DFT results

Formula & Theory & Energy per unit interface area [J m-2] \\
\hline
WC/CdSe(0001) metal-semiconductor junction & r²SCAN & 1.94 \\